DFT results

[r2SCAN+D3(BJ)] Nb2PtS6 (space group C2/m, monoclinic), two-dimensional structure, 2-layer slab: calculated band gap = 0.00 eV
[HSE06+D3] YBiO2I2 (space group P4mm): calculated band gap = 2.67 eV
[HSE06] Br6MgRbSb (space group P312, trigonal), (11-20) slab, 3.5 Å thick (remark: doubtful: the cell's symmetry or starting geometry may have kept it from a lower structure): calculated band gap = 2.87 eV
[BEEF-vdW] As2Ga3P (space group Cmc21, orthorhombic): calculated band gap = 0.80 eV
[PBEsol] MgBe2Hg9S6Te6 (space group Cm): calculated band gap = 0.00 eV
[HSE06] Sc2FeC2 (space group C2/m), (001) surface, 10.8 Å film: calculated band gap = 0.00 eV
[HSE06] InTa4 (space group C2/m, monoclinic), (1 0 0) slab, 20.3 Å thick: calculated band gap = 0.00 eV
[HSE06] BiPd2Sr (space group Pmmn, orthorhombic): calculated band gap = 0.00 eV
[SOGGA] Ge2HfNi (space group P4/nmm, tetragonal), (1 0 0) slab, 9.5 Å thick: calculated band gap = 0.00 eV
[r2SCAN] Cu2IrMg3 (space group P-3m1, trigonal), (10-10) slab, 7.6 Å thick: calculated band gap = 0.00 eV
[HSE06] C3Ti2W2 (space group C2/m, monoclinic), (0 0 1) slab, 10.3 Å thick: calculated band gap = 0.00 eV
[r2SCAN] IrAuSn4, (101) film, about 11 Å thick ({111} on the underlying cubic axes), with Ge for the outermost Sn: calculated band gap = 0.00 eV